clean AlN (101̄0), neutral Sb atom on N's site, A = 1.23 nm² per surface cell by ωB97M-V//r2SCAN+rVV10 (remark: r2SCAN+rVV10 missed its lab check; includes a rearrangement of the surface) -> ΔE_seg(L6→L1, the top layer), negative for favourable segregation -6.78 eV, E(layer 2) − E(layer 6) -4.42 eV, E_seg(6→3), negative = favourable -0.84 eV, E_seg, 6th → 4th layer (negative if favorable) -0.23 eV
clean InAs (110), neutral C atom on As's site, A = 1.57 nm² per surface cell by HSE06-D3(BJ)//r2SCAN+rVV10 (remark: r2SCAN+rVV10 missed its lab check; its electronic state is in doubt) -> ΔE_seg(L6→L1, the top layer), negative for favourable segregation -0.16 eV, E(layer 2) − E(layer 6) -0.08 eV, E_seg(6→3), negative = favourable 0.11 eV, E_seg, 6th → 4th layer (negative if favorable) -0.03 eV
clean AlSb (110), neutral Si atom on Al's site, A = 1.61 nm² per surface cell by HSE06-D3(BJ)//r2SCAN+rVV10 (remark: r2SCAN+rVV10 missed its lab check; its electronic state is in doubt) -> ΔE_seg(L6→L1, the top layer), negative for favourable segregation -0.83 eV, E(layer 2) − E(layer 6) -0.40 eV, E_seg(6→3), negative = favourable -0.37 eV, E_seg, 6th → 4th layer (negative if favorable) -0.22 eV